{"formula": "alpha-Al2O3", "sg": "R-3c", "case": "C on Al's site next to Si on Al's site, charge 0, atom: Al with 6 O at 1.86 to 2.19 Å and 1 C at 2.10 Å, 2.1 Å from the defect", "xc": "r2SCAN", "ground-state q_Bader(Al) [e]": 2.50, "Bader charge difference Δq of Al (defective minus pristine crystal) [e]": -0.01}
{"formula": "(0001) surface of AlN with three fluorine atoms for every four outermost aluminum atoms", "case": "surface Al atom (bonded to 3 N and F; 1.8 Å below the adsorbate-free surface's top heavy atom) beside intact adsorbed acetic acid, 1.00 nm⁻² coverage", "xc": "r2SCAN on r2SCAN+rVV10 geometries", "remark": "the slab has an unscreened polarization field; a bond of the surface opens", "Bader atomic charge q(Al) in the electronic ground state [e]": 2.42, "final-state partial charge on Al from Bader analysis, including the charge of the core hole [e]": 2.68}